Task: estimate the r2SCAN result for an In atom (neighbours O at 2.06, 2.10, 2.10, 2.28 and 2.36 Å; nearest metal Ga at 2.96 Å; 2.15 Å from the defect) at an O vacancy (charge +1; the missing O was bonded to 2 In and 1 Ga; nearest metals Ga at 1.9 Å, In at 2.1 Å, In at 3.0 Å, Ga at 3.7 Å and Ga at 3.7 Å) in amorphous InGaZnO4 (a-InGaZnO4) (remark: not checked against measurements; a learned potential made the glass; it may ionize in a larger cell; this method's Ga and In couplings were 30 to 70% too small in two measured radicals; the isotropic part lacks core polarization; this form is never the stable one in HSE06).
Answer: isotropic hyperfine interaction with the indium-115 nucleus 625 MHz, principal hyperfine parameter A_ii of ¹¹⁵In (smallest in magnitude) 592 MHz, ¹¹⁵In hyperfine coupling tensor principal component (intermediate in magnitude) 598 MHz and strongest principal hyperfine coupling to the indium-115 nucleus 685 MHz

Q: What does transition-state theory on HSE06-D3(BJ)//r2SCAN+rVV10 give for the reaction O-H* + HfCp(NMe2)3 → O-Hf(C5H5)(NMe2)2* + HNMe2 (HfCp(NMe2)3 = (cyclopentadienyl)tris(dimethylamido)hafnium) at a full inhibitor layer of ethanethiol (bound by EtSH + OH* → C2H5S* + H2O; 3.3 per nm²), less one molecule per cell, on a-HfO2 (6.7 OH/nm²) (1.19 nm² cell, gas at 10 Pa) (remark: not checked against measurements; a lower path may exist; one patch of a glass that a learned potential made; with estimated vibrations)?
A: The common logarithm of the forward reaction rate coefficient (per second, from the adsorbed state) at 250 °C is -5.3.

Task: estimate the transition-state theory on ωB97M-V//r2SCAN+rVV10 result for the reaction O-[C4H12NSi]* + Ru(EtCp)(dmpd) → O-Ru(EtCp)* + [C4H12NSi]dmpd (Ru(EtCp)(dmpd) = (2,4-dimethylpentadienyl)(ethylcyclopentadienyl)ruthenium) at a full inhibitor layer of bis(dimethylamino)dimethylsilane (bound by SiMe2(NMe2)2 + H* → SiC4H12N* + C2H7N; 0.7 per nm²) on methylated amorphous SiO2 with 2.8 Si-CH3/nm² and 1.4 OH/nm² (model of SiOCH) (1.45 nm² cell, gas at 10 Pa) (remark: not checked against measurements; a higher saddle may lie on the way; one patch of a glass that a learned potential made; the slab may have a lower form; with estimated vibrations).
Answer: common logarithm of the net per-site reaction rate in s⁻¹ at 150 °C, competition from other reactions ignored -32.8, common logarithm of the net per-site reaction rate in s⁻¹ at 250 °C, competition from other reactions ignored -26.8 and common logarithm of the net per-site reaction rate in s⁻¹ at 350 °C, competition from other reactions ignored -22.7

Task: estimate the r2SCAN+rVV10 on rev-vdW-DF2 geometries result for an ordered monolayer of the alkene C6H12 (Si-H* + R-CH=CH2 → Si-CH2CH2R*, R = butyl) on (2×1) phase of H on Si(100) with all dimers doubly occupied (one H per dimer atom) (3.38 molecules per nm², 2 per cell) (remark: not checked against measurements).
Answer: per-molecule reaction energy ΔE_r (from the uncoated surface and gaseous reactant, ΔE_r < 0 favorable) -1.79 eV

Task: estimate the PBEsol ΔSCF on r2SCAN+rVV10 geometries result for a surface Ru atom (bonded to H and 9 Ru, and to Si of the adsorbate; 0.1 Å above the adsorbate-free surface's top heavy atom) beside reacted SiHCl3 (split into Cl2Si (on Ru), H (on Ru) and Cl (on Ru)) on uncovered (0001) face of ruthenium (coverage 0.99 per nm²) (remark: its lab check passed, but had no case like this; other products may be lower).
Answer: E_B(Ru 3d5/2) (E_F = 0, calibrated to one experimental line) 279.64 eV and XPS chemical shift of Ru 3d5/2 from the substrate component -0.36 eV